Calculated properties

tetragonal RuCo<sub>2</sub>PdSi<sub>8</sub> in P4/mmm (under an applied pressure of 8 GPa) was studied in LAK, where its theoretical band gap equals 0.00 eV.

Within DFT-PBEsol, tetragonal SnCoPF in P4/mmm is found to have a total magnetic moment per atom of 0.49 μ_B/atom.

L1₀-ordered AgAu (uniaxial strain ε = -1% along [100]) was studied in PET-OMat-S (machine-learned potential), where its volume equals 17.8 Å^3/atom.

orthorhombic PbSnO<sub>3</sub> in Pnma was studied in DFT-PBEsol, where its heat of formation equals -1.50 eV atom⁻¹.

TaMoCo3Ni3 in Pm (-0.75% biaxial strain in the (001) plane) was studied in DFT-PBEsol, where its D(E) averaged from about 0.2 eV below to about 0.2 eV above E<sub>F</sub> equals 0.651 states/eV per atom, its energy relative to the unstrained structure equals 2.072 meV atom⁻¹ and its avg. in-plane stress (+ = tension) equals -4.102 GPa.

orthorhombic PtCu<sub>2</sub>Al<sub>3</sub> in Fmm2 was studied in DFT-PBEsol, where its D(E) averaged from about 0.2 eV below to about 0.2 eV above E<sub>F</sub> equals 0.348 states/eV per atom.

CrFePtAu in Pmm2 was studied in DFT-PBEsol, where its D(E) averaged from about 0.4 eV below to about 0.4 eV above E<sub>F</sub> equals 0.851 states/eV per atom and its largest single-site spin moment (m<sub>max</sub>) equals 2.876 Bohr magnetons.

As measured, ZrTiO4 (Pbcn) has a formation enthalpy of -2024.1 kJ/mol, or -3.4964 eV/atom (298 K). Within DFT-PBE, ZrTiO4 in I-4m2 is found to have a heat of formation of -3.20 eV atom⁻¹.